{"compound": "SiAlZrON glass (23.4 at.% Si, 14.4 at.% Al, 3.3 at.% Zr, 26.5 at.% O and 32.4 at.% N)", "method": "r²SCAN with HSE06's shift", "remark": "a learned potential made the glass", "computed Tauc bandgap E_g [eV]": 4.43, "RI at 633 nm": 1.921}